Simulation summary

Formula	Symmetry	Case	Functional	Mean nearest-neighbour distance [angstrom]	d_min(B–first shell) [angstrom]	Longest B–X distance (X = first-shell neighbor) [angstrom]
TiB	Pnma	+2.25% shear strain between [001] and [010]	PBEsol	2.056	1.792	1.817